{"formula": "O interstitial near the o-HfO2(100)/a-SiO2 interface", "case": "on the a-SiO2 side, 4.8 Å from interface 1, bonds to Si: 2 at charge 0, 2 at charge -2", "xc": "r²SCAN", "remark": "one site in one model; shallow levels aren't counted; the defect moves or rebonds away from this site; its depth differs with its charge", "stable charge with the Fermi level at the VBM of orthorhombic HfO2 [e]": 0.00, "stable charge with the Fermi level at the CBM of orthorhombic HfO2 [e]": -2}